DFT results

## orthorhombic Sc₂Co₂NiSi [No. 63]
r2SCAN meta-GGA results
ρ_calc: 5.97 g/cc
energy above the convex hull of competing phases: 14 meV/atom
crystal binding energy relative to isolated atoms: 5.04 eV/atom
density of states at the Fermi level: 0.57 per eV per atom